Task: estimate the DFT-r2SCAN result for Ca impurity at the Σ9 (114)[1-10] symmetric tilt grain boundary in body-centered cubic Mo (Mo-site substitution at the site of greatest compression, GB area per solute 0.84 nm²) (remark: this method missed its lab check).
Answer: segregation energy from a substitutional site in bulk Mo (negative if bound) 0.60 eV